DFT results

crystal	symmetry	method	shear modulus [GPa]	modulus of elasticity in tension [GPa]	expt.
Pt3Te2	Cmcm	r2SCAN+rVV10	17	50	-
MnAl2Si	P2_1/c	r²SCAN	85	209	-
Sc3Zr2In3	Immm	r²SCAN	45	113	-
KNa2GaS3	P2_1/c	r²SCAN	15	38	-
Hf4NbC4	I4/m	r²SCAN	142	348	-
β-HfMo2O8	-	r²SCAN	48	126	-
Cd4BeTe5	Imm2	r2SCAN+rVV10	17	44	-
Rb2W2O7	P2_1/c	r2SCAN+U	33	83	-
Y8Ge5Sb	I-4	r²SCAN	42	104	-
Mn2Ge	P63/mmc	r²SCAN	44	114	-
Sc2CoZn	Fm-3m	r²SCAN	50	126	-
Sc2Pd3Ga	P-3m1	r²SCAN	17	49	-
La3Fe	Pnma	r²SCAN	15	38	-
ordered In0.75Al0.25P	I-42m	r2SCAN+rVV10	38	97	-
In3Se2S2	C2/m	r2SCAN+rVV10	31	78	-
PdZn3	I4/mmm	r²SCAN	45	121	-
Cu2AlS3	Cc	r²SCAN	30	81	-
Sc4ZrO	C2/c	r²SCAN	48	120	-
SrCa2Ga4	Immm	r²SCAN	29	71	-
Cu2Zn	P-3m1	r²SCAN	46	124	Cu2Zn (phase not stated): Young's modulus 99.665 GPa (transverse vibrations)
Ni7InAs2	I4/mmm	r2SCAN+rVV10	54	148	-
Mg2SnS4	Pnma	r2SCAN+rVV10	29	75	-
Ti2Nb3B6	Cmmm	r²SCAN	218	511	-
Na2GeS3	P2_1/c	r2SCAN+rVV10	13	33	-
NaBa2O	Cmme	r2SCAN+rVV10	5	14	-
Cs2Hf3Se6	C2/m	r2SCAN+rVV10	25	62	-
Rb2CdO2	Pbcn	r²SCAN	14	38	-
Sc2ZrN3	C2/m	r²SCAN	175	418	-
Nb5Ga3	I4/mcm	r²SCAN	85	220	-
Ba3Ru2TaO9	P6_3/mmc	r²SCAN	64	169	-
MnFe6Ga6	Immm	r²SCAN	69	177	-
Ca5Sb3	P6_3/mcm	r²SCAN	27	66	-